DFT results

Si2C3 in I-4m2, neutral C vacancy (site 4 of 4), 50-atom cell, C-rich by SevenNet-l3i5 (machine-learned potential) -> ΔEf 2.8 eV
MgCdCl4 in C2/m by PBE+D3(BJ) -> average electron effective mass 0.45 mₑ